Simulation summary

| Formula | Case | Method | Remark | Energy change on moving the solute from a substitutional site in bulk Ru to the segregation site [eV] |
|---|---|---|---|---|
| Co at the (11-23)[1-100] symmetric tilt grain boundary in hcp Ru | substituting for Ru 3.1 Å from the boundary plane, one solute atom per 0.83 nm² | r²SCAN | this method missed its lab check | -0.17 |